Within r2SCAN with HSE06 band edges + a polaron self-interaction correction, scandium-site zirconium in cubic scandium oxide (Ia-3) (substitutional site 8a, coordination number 6 with O ligands, mean bond length at the site 2.12 Å) (remark: a charge may not be stable; such peaks were too low in GaN; this method missed its lab check on levels) is found to have a luminescence peak if a centre of charge 0 captures a hole radiatively of 4.02 eV.
Within r2SCAN+rVV10 with HSE06 band edges, Cl on S's site in 2H-WS2 (P63/mmc) (remark: such peaks were too low in GaN; this method missed its lab check on levels) is found to have a luminescence peak if a centre of charge 0 captures a hole radiatively of 0.81 eV.
Ag on Zr's site in ZrO2 (P42/nmc) was studied in r2SCAN with HSE06 band edges (remark: such peaks were too low in GaN), where its peak emission energy E_em for electron capture at charge -2 (if radiative) equals 1.93 eV.
The tantalum interstitial in gallium arsenide (GaAs) was studied in r2SCAN with HSE06 band edges (remark: a lower state may be missing; such peaks were too low in GaN), where its luminescence peak if a centre of charge +1 captures a hole radiatively equals 0.59 eV.
Molybdenum-site rhenium in 2H-molybdenum diselenide was studied in r2SCAN+rVV10 with HSE06 band edges (remark: such peaks were too low in GaN), where its luminescence peak if a centre of charge 0 captures a hole radiatively equals 0.87 eV.
Within r2SCAN with HSE06 band edges, interstitial Pt in Si2ON2 (Cmc21) (remark: a lower state may be missing; such peaks were too low in GaN) is found to have a peak emission energy E_em for electron capture at charge +1 (if radiative) of 2.56 eV.
Tantalum-site zirconium in LiNbO3-type lithium tantalate was studied in r2SCAN with HSE06 band edges + a polaron self-interaction correction (remark: such peaks were too low in GaN; this method missed its lab check on levels), where its peak emission energy E_em for electron capture at charge 0 (if radiative) equals 3.01 eV.
Within r2SCAN with HSE06 band edges, the tungsten interstitial in cubic strontium titanate (remark: a lower state may be missing; an unsure finite-size correction; such peaks were too low in GaN) is found to have a luminescence peak if a centre of charge +5 captures a hole radiatively of 1.17 eV.
Interstitial Al in zinc-blende ZnSe (F-43m) was studied in r2SCAN with HSE06 band edges (remark: a lower state may be missing; the guest may have taken a host atom's site; such peaks were too low in GaN), where its luminescence peak if a centre of charge +1 captures a hole radiatively equals 0.77 eV.
Within r2SCAN with HSE06 band edges, yttrium-site titanium in bixbyite yttrium oxide (substitutional site 8a, coordination number 6 with O ligands, mean bond length at the site 2.28 Å) (remark: such peaks were too low in GaN; this method missed its lab check on levels) is found to have a luminescence peak if a centre of charge 0 captures a hole radiatively of 2.90 eV.
Au on Hf's site in HfZrO4 (Cmmm) was studied in r2SCAN with HSE06 band edges (remark: such peaks were too low in GaN), where its luminescence peak if a centre of charge -2 captures a hole radiatively equals 1.75 eV.
Gallium-site barium in indium gallium zinc oxide (ZnInGaO4) (R3m) was studied in r2SCAN with HSE06 band edges (remark: such peaks were too low in GaN; this method missed its lab check on levels), where its peak emission energy E_em for electron capture at charge 0 (if radiative) equals 0.72 eV.
Within r2SCAN with HSE06 band edges, interstitial Au in CuAu-ordered GaAlAs2 (P-4m2) (an ordered alloy) (remark: a lower state may be missing; such peaks were too low in GaN) is found to have a luminescence peak if a centre of charge -1 captures a hole radiatively of 0.78 eV.
The molybdenum interstitial in In3AlAs4 (P-43m) (ordered phase of the alloy) was studied in r2SCAN+rVV10 with HSE06 band edges (remark: a lower state may be missing; a charge may not be stable; an unsure finite-size correction; such peaks were too low in GaN), where its peak emission energy E_em for electron capture at charge +3 (if radiative) equals 0.70 eV.
Within r2SCAN with HSE06 band edges, the molybdenum interstitial in 4H-silicon carbide (remark: a lower state may be missing; such peaks were too low in GaN) is found to have a luminescence peak if a centre of charge 0 captures a hole radiatively of 1.60 eV.
Rh on Hf's site in monoclinic HfO2 (P21/c) was studied in r2SCAN with HSE06 band edges (remark: such peaks were too low in GaN), where its peak emission energy E_em for electron capture at charge 0 (if radiative) equals 2.93 eV.
Within r2SCAN+rVV10 with HSE06 band edges, zinc-site hafnium in zinc telluride (ZnTe) (remark: such peaks were too low in GaN) is found to have a peak emission energy E_em for electron capture at charge +2 (if radiative) of 1.17 eV.
Within r2SCAN with HSE06 band edges, scandium-site antimony in ScAl7N8 (Cm) (ordered phase of the alloy) (remark: a charge may not be stable; such peaks were too low in GaN) is found to have a luminescence peak if a centre of charge +1 captures a hole radiatively of 2.40 eV.
Within r2SCAN with HSE06 band edges, the copper interstitial in fluorite ceria (remark: a lower state may be missing; such peaks were too low in GaN) is found to have a peak emission energy E_em for electron capture at charge +2 (if radiative) of 1.49 eV.
The tungsten interstitial in GaAl7N8 (Cm) (ordered phase of the alloy) was studied in r2SCAN with HSE06 band edges (remark: a lower state may be missing; such peaks were too low in GaN), where its luminescence peak if a centre of charge +1 captures a hole radiatively equals 2.04 eV.
Lithium-site tungsten in ferroelectric lithium niobate was studied in r2SCAN with HSE06 band edges (remark: an unsure finite-size correction; such peaks were too low in GaN), where its luminescence peak if a centre of charge +4 captures a hole radiatively equals 2.35 eV.
Nitrogen-site arsenic in YAl3N4 (Cm) (chemically ordered alloy, 2a site, 4 Al neighbors, mean bond length 2.02 Å) was studied in r2SCAN with HSE06 band edges (remark: a lower state may be missing; a charge may not be stable; such peaks were too low in GaN), where its peak emission energy E_em for electron capture at charge +1 (if radiative) equals 2.27 eV.
Within r2SCAN with HSE06 band edges, magnesium-site gallium in rutile magnesium fluoride (remark: such peaks were too low in GaN; this method missed its lab check on levels) is found to have a luminescence peak if a centre of charge -1 captures a hole radiatively of 4.63 eV.
Within r2SCAN with HSE06 band edges, As on Ga's site in β-Ga2O3 (C2/m) (on the 4i site with 6 O neighbours at a mean 2.00 Å) (remark: such peaks were too low in GaN) is found to have a luminescence peak if a centre of charge 0 captures a hole radiatively of 1.62 eV.